{"compound": "3-atom Ir cluster on TiN(111) terminated by a complete O layer at the positions of the next N layer", "system": "without surface reaction", "method": "r²SCAN+rVV10", "remark": "this method missed its lab check; rests on an intact structure that is metastable against reacting with the surface; the flat form may be barely stable, or a saddle; an idealized termination", "energy of the heaped or upright form less the flat-lying form [eV]": -0.45}
{"compound": "cluster of 5 Co atoms on adsorbate-free Si(100) in the p(2×2) buckled-dimer reconstruction", "system": "without surface reaction", "method": "rev-vdW-DF2", "remark": "the same calculation in r2SCAN+rVV10 missed its lab check; an atom lies within the surface; rests on an intact structure that is metastable against reacting with the surface; its magnetic state differs between methods; the flat form isn't level", "energy of the heaped or upright form less the flat-lying form [eV]": -0.01}
{"compound": "a 4-atom In cluster on α-cristobalite SiO2(101) with 4.9 single silanols per nm²", "system": "unreacted with the surface", "method": "rev-vdW-DF2", "remark": "the same calculation in r2SCAN+rVV10 missed its lab check; a larger cell may hold a lower, longer shape; the flat form isn't level", "energy of the heaped or upright form less the flat-lying form [eV]": 0.36}
{"compound": "5-atom Cu cluster on the bare α-Al2O3(0001) surface", "system": "without surface reaction", "method": "rev-vdW-DF2", "remark": "the same calculation in r2SCAN+rVV10 missed its lab check; the flat form isn't level", "energy of the heaped or upright form less the flat-lying form [eV]": 0.31}
{"compound": "a 5-atom Al cluster on Ru(0001)", "system": "unreacted with the surface", "method": "RPBE", "remark": "the same calculation in r2SCAN+rVV10 missed its lab check", "energy of the heaped or upright form less the flat-lying form [eV]": 1.58}
{"compound": "Ti6 cluster on freestanding monolayer MoS2 with one in 16 top S atoms missing", "system": "without surface reaction", "method": "rev-vdW-DF2", "remark": "the same calculation in r2SCAN+rVV10 missed its lab check; rests on an intact structure that is metastable against reacting with the surface; the flat form isn't level", "energy of the heaped or upright form less the flat-lying form [eV]": 0.17}
{"compound": "a 5-atom Co cluster on bare θ-TaN(0001), ending in Ta", "system": "unreacted with the surface", "method": "DFT (PBEsol)", "remark": "the same calculation in r2SCAN+rVV10 missed its lab check; the program warned about an electronic state; its magnetic state differs between methods", "energy of the heaped or upright form less the flat-lying form [eV]": 1.92}
{"compound": "Ir3 cluster adsorbed on monolayer WSe2", "system": "without surface reaction", "method": "DFT (PBEsol)", "remark": "the same calculation in r2SCAN+rVV10 missed its lab check; the flat form isn't level", "energy of the heaped or upright form less the flat-lying form [eV]": -0.48}